r²SCAN gives As3 Hf1 Y2 (space group P3̄m1, #164) (remark: metallic, and in good metals electrons carry most of the heat) an electronic part of the thermal conductivity at 300 K derived from the electrical resistivity via the W–F law of 28 W m-1 K-1, a Pugh's ratio B/G of 1.48, a longitudinal wave velocity of 5.12 km s⁻¹, a shear-wave speed c_s of 3.05 km s⁻¹, a mean sound velocity v_m of 3.38 km s⁻¹, a θ_Debye of 355 K and a minimum lattice thermal conductivity κ_min of 0.78 W m-1 K-1.